{"formula": "(010)-oriented marcasite FeTe2 surface", "case": "12.3 Å film", "xc": "GGA-PBEsol", "E_vac − EF [eV]": 4.80}
{"formula": "Al2InGaTeSe3", "case": "Sn_Al (next to 1 Ga and 3 Se) in a sheet, 1 in 8", "xc": "DFT-LDA", "remark": "doubtful", "E_vac − EF [eV]": 4.67}